| Crystal | Space group | Method | Share of polar phonons in the pure crystal's scattering of electrons at 900 K [%] | Ratio of the best axis's peak power factor with electrons at 900 K by AMSET to the worst axis's at that doping | Peak power factor with electrons at 900 K by AMSET along the best axis [μW/(cm K²)] | Conductivity with 10¹⁹ electrons per cm³ at 900 K by AMSET [S/cm] | Mobility with 10¹⁹ electrons per cm³ at 900 K by AMSET [cm²/(V s)] |
|---|---|---|---|---|---|---|---|
| SbAs₃Te₆ | P2₁/m | AMSET without the carriers' screening of phonons (r2SCAN's bands fitted to HSE06's, with spin-orbit coupling) | 91 | 3.0 | 13.8 | 34 | 18 |
| Hf₃GeO₈ | I4̄2m | AMSET without the carriers' screening of phonons (r2SCAN's bands fitted to HSE06's, with spin-orbit coupling) | 87 | 1.4 | 4.3 | 1 | 1 |
| MgZn₂Se₃ | Imm2 | AMSET without the carriers' screening of phonons (r2SCAN's bands fitted to HSE06's, with spin-orbit coupling) | 96 | 1.1 | 4.9 | 84 | 53 |
| ordered In₀.₈₇₅Al₀.₁₂₅P | F4̄3m | AMSET without the carriers' screening of phonons (r2SCAN's bands fitted to HSE06's, with spin-orbit coupling) | 96 | 1.0 | 11.4 | 304 | 190 |